Simulation summary

rev-vdW-DF2 gives Ta(CH3)Cl2 adsorbed on Al-terminated Al3Ta(110) a longest Ta-Cl bond length within the adsorbate of 2.55 Å. r2SCAN-D4//ωB97X-D3(BJ) gives the gas-phase ion-pair formation e⁻ + RhMe(CO)4 → Rh(CO)4⁺ + CH3⁻ + e⁻ (remark: not checked against measurements) a thermochemical threshold energy at 0 K of 8.94 eV. HSE06 on r2SCAN+rVV10 geometries gives the antipolar Pbca phase of Hf0.5Zr0.5O2 with La substituted on 6.25% of the cation sites and 1.56% of the O sites vacant for charge compensation (epitaxial constraint: polar phase (111), biaxial strain -3%, orientation of lowest energy for this phase, 1 SQS, Hf15Zr15La2O63) (remark: not checked against measurements) an energy relative to the polar Pca21 film of 7.5 meV per formula unit. PBEsol ΔSCF on r2SCAN+rVV10 geometries predicts that an N atom (in H6NSi2; bonded to 2 Si, and to Hf of the surface) of reacted trisilylamine (split into SiH3 (on O) and H6NSi2 (on Hf)) on bare monoclinic HfO2(-111) (coverage 0.76 per nm²) (remark: its lab check passed, but had no case like this; other products may be lower) has a core-level N 1s binding energy (from the vacuum level of the adsorbate-free surface, calibrated to one measured line) of 402.08 eV.